Computed values

When GaTaTe2 (space group P-6m2) is calculated with r2SCAN, the volume is 24.6 Å³ per atom.
We ran r2SCAN on a (120)-oriented surface of orthorhombic Al2MgSi2O8 (space group Cmce, orthorhombic) and found that its surface energy is 1.03 J/m².
We ran r2SCAN on hexagonal Ga3MoTi5 (space group P63/mcm, hexagonal) and found that its largest atomic moment is 0.88 μB, its magnetisation is 0.09 T, its size of the spin polarisation at Fermi level is 32 % and its lead of parallel spins over the best other order is 8 meV per magnetic atom.
When triclinic EuGe16Te31 (space group P1, triclinic) is calculated with r2SCAN+rVV10, the shear modulus is 9 GPa and the Young's modulus is 23 GPa.
We ran r2SCAN on a (10-1)-oriented surface of monoclinic W3TaB4 (space group Pm, monoclinic) and found that its surface energy is 3.08 J/m².
When a neutral Bi vacancy defect (Vac_Bi) in monoclinic BiAlAgY4Ca (space group P21/m, monoclinic) is calculated with r2SCAN, the change of the net moment by a vacancy is 1.31 μB.
When monoclinic Au3CuY2 (space group Cm, monoclinic) is calculated with r2SCAN, the net magnetic moment is 0.00 μB per atom.
We ran r2SCAN on a (010)-oriented surface of orthorhombic ScRbO2 (space group P212121, orthorhombic) and found that its surface energy is 1.05 J/m².